Simulation summary

According to DFT-r2SCAN, Li3Fe2O5 [Immm] has a largest local moment of 3.43 μB, a spontaneous magnetization of 0.00 T, an absolute spin polarisation at the Fermi level of 0.0 % and an energy gain of the FM state over the most stable alternative spin configuration of -79 meV per magnetic atom.
According to DFT-r2SCAN, ZrTi3Sb2 [P4/mmm] has a largest local moment of 0.59 μB, a spontaneous magnetization of 0.00 T, an absolute spin polarisation at the Fermi level of 0.0 % and an energy gain of the FM state over the most stable alternative spin configuration of -7 meV per magnetic atom.
According to DFT-r2SCAN, Y2NbRu3 [R-3m] (remark: the magnetic order is undecided) has a largest local moment of 0.35 μB, a spontaneous magnetization of 0.08 T, an absolute spin polarisation at the Fermi level of 9 % and an energy gain of the FM state over the most stable alternative spin configuration of 0.0 meV per magnetic atom.
At the r2SCAN+rVV10 level, KCrMoS4 [Pm] shows a largest local moment of 2.48 μB and a spontaneous magnetization of 0.00 T.
According to r2SCAN+rVV10, SrCrF8 [P2/m] has a largest local moment of 0.63 μB, a spontaneous magnetization of 0.10 T and an absolute spin polarisation at the Fermi level of 41 %.
At the DFT-r2SCAN level, CuPd3O3 [Pm-3m] shows a largest local moment of 0.48 μB, a spontaneous magnetization of 0.15 T, an absolute spin polarisation at the Fermi level of 29 % and an energy gain of the FM state over the most stable alternative spin configuration of 27.1 meV per magnetic atom.
According to r2SCAN+U, Mg2CoMoO6 [R3] has a largest local moment of 2.58 μB and an energy gain of the FM state over the most stable alternative spin configuration of -5 meV per magnetic atom.
At the r2SCAN+rVV10 level, Na4PtH4 [I4/m] shows a largest local moment of 0.04 μB, a spontaneous magnetization of 0.04 T and an absolute spin polarisation at the Fermi level of 8 %.
At the DFT-r2SCAN level, Ca3Sc5Al4 [P4/mmm] shows a largest local moment of 0.07 μB, a spontaneous magnetization of 0.03 T, an absolute spin polarisation at the Fermi level of 2 % and an energy gain of the FM state over the most stable alternative spin configuration of 7 meV per magnetic atom.
According to r2SCAN+U, NiCoF6 [P-1] has a largest local moment of 3.05 μB, a spontaneous magnetization of 0.00 T and an energy gain of the FM state over the most stable alternative spin configuration of -50.7 meV per magnetic atom.
At the DFT-r2SCAN level, CrSeI [Pmma] shows a largest local moment of 2.90 μB, a spontaneous magnetization of 0.00 T, an absolute spin polarisation at the Fermi level of 0.0 % and an energy gain of the FM state over the most stable alternative spin configuration of -19 meV per magnetic atom.
At the DFT-r2SCAN level, Ca2WH7 [C2/m] shows a largest local moment of 0.24 μB and a spontaneous magnetization of 0.11 T.